Crystal; Symmetry; System; Method; Remark; Result
monoclinic HfO₂; -; vacancy–Sn complex (VO–SnHf), ground-state structure at each charge state q; HSE; not checked against measurements; "lowest principal value of the elastic dipole (positive if it expands the crystal) (charge 0) -2.4 eV; middle principal value of the elastic dipole (positive if it expands the crystal) (charge 0) 1.8 eV; highest principal value of the elastic dipole (positive if it expands the crystal) (charge 0) 3.2 eV"
MgO; Fm-3m; Li on Mg's site next to a vacancy of Mg, in its lowest form at each charge; HSEsol; "the supercell may bias an open shell's anisotropy; not checked against measurements"; "lowest principal value of the elastic dipole (positive if it expands the crystal) (charge -1, Fermi level at the valence band top) 0.9 eV; middle principal value of the elastic dipole (positive if it expands the crystal) (charge -1, Fermi level at the valence band top) 2.4 eV; highest principal value of the elastic dipole (positive if it expands the crystal) (charge -1, Fermi level at the valence band top) 2.5 eV"
4H-SiC; P6₃mc; O–P complex (Oᵢ–P_Si), ground-state structure at each charge state q; r²SCAN; not checked against measurements; "lowest principal value of the elastic dipole (positive if it expands the crystal) (charge +1, Fermi level at the valence band top) 0.8 eV; middle principal value of the elastic dipole (positive if it expands the crystal) (charge +1, Fermi level at the valence band top) 6.1 eV; highest principal value of the elastic dipole (positive if it expands the crystal) (charge +1, Fermi level at the valence band top) 24.4 eV"
AlN; -; Ca on the Al site (CaAl), ground-state structure at each charge state q; DD-r²SCAN; not checked against measurements; "lowest principal value of the elastic dipole (positive if it expands the crystal) (charge +1, Fermi level at the valence band top) 14.6 eV; middle principal value of the elastic dipole (positive if it expands the crystal) (charge +1, Fermi level at the valence band top) 14.9 eV; highest principal value of the elastic dipole (positive if it expands the crystal) (charge +1, Fermi level at the valence band top) 21.0 eV"
baddeleyite (ZrO₂); -; vacancy–Si complex (VO–SiZr), ground-state structure at each charge state q; DD-r²SCAN; not checked against measurements; "lowest principal value of the elastic dipole (positive if it expands the crystal) (charge +2, Fermi level at the valence band top) -17.2 eV; middle principal value of the elastic dipole (positive if it expands the crystal) (charge +2, Fermi level at the valence band top) -6.9 eV; highest principal value of the elastic dipole (positive if it expands the crystal) (charge +2, Fermi level at the valence band top) 10.2 eV"
Ge; -; P–As complex (PGe–AsGe), ground-state structure at each charge state q; r²SCAN; the pair may not be bound; "lowest principal value of the elastic dipole (positive if it expands the crystal) (charge +1, Fermi level at the valence band top) -1.9 eV; middle principal value of the elastic dipole (positive if it expands the crystal) (charge +1, Fermi level at the valence band top) -1.9 eV; highest principal value of the elastic dipole (positive if it expands the crystal) (charge +1, Fermi level at the valence band top) 7.4 eV"
cubic diamond (C); -; O–N complex (OC–NC), ground-state structure at each charge state q; HSE; -; "lowest principal value of the elastic dipole (positive if it expands the crystal) (charge +1, Fermi level at the valence band top) -5.8 eV; middle principal value of the elastic dipole (positive if it expands the crystal) (charge +1, Fermi level at the valence band top) -5.8 eV; highest principal value of the elastic dipole (positive if it expands the crystal) (charge +1, Fermi level at the valence band top) 27.8 eV"
β-Si3N4; P63/m; interstitial C, in its lowest form at each charge; r²SCAN; not checked against measurements; "lowest principal value of the elastic dipole (positive if it expands the crystal) (charge -2, Fermi level at the valence band top) -1.9 eV; middle principal value of the elastic dipole (positive if it expands the crystal) (charge -2, Fermi level at the valence band top) 19.7 eV; highest principal value of the elastic dipole (positive if it expands the crystal) (charge -2, Fermi level at the valence band top) 21.1 eV"